Simulation summary

[GFN1-xTB (tight binding)] HgCu8 (space group I4/mmm): lowest optical phonon at the zone centre (negative if imaginary) = 21.18 cm⁻¹